First-principles data

- tetragonal PuMg4N5 (space group I4/m, No. 87): DFT-r2SCAN mean atomic volume 10.8 Å³ per atom
- Ti10CoSnSb4 (space group I422): r2SCAN+SOC orbital contribution to the Co magnetic moment with spins oriented along the c axis 0.066 μ_B, mL(Co) with spins along the a direction 0.067 μ_B